Calculated properties

the reaction CH3C(C)C(C)CH2* + O* → CH2C(C)C(C)CH2* + OH* on Ru(0001); RPBE//rev-vdW-DF2; activation barrier from the separately adsorbed reactants 1.69 eV
cyclo[CH(O)CHCHCHCH](ads) + O(ads) → cyclo[CCHCH(O)CHCH](ads) + OH(ads) on Mo(321); r2SCAN+rVV10//rev-vdW-DF2 (remark: the same calculation in rev-vdW-DF2 missed its lab check); activation barrier from the separately adsorbed reactants 1.57 eV